{"compound": "Sb2S3", "system": "isolated sheet, +0.8% in-plane biaxial strain", "method": "GGA-PBE", "remark": "doubtful", "hole mass (harmonic mean over directions) [m_e]": 0.463}
{"compound": "orthorhombic TiOHCl", "space_group": "Pmm2", "system": "+0.8% (001) biaxial strain", "method": "GGA-PBE", "magnetic moment [μB per atom]": 0.30}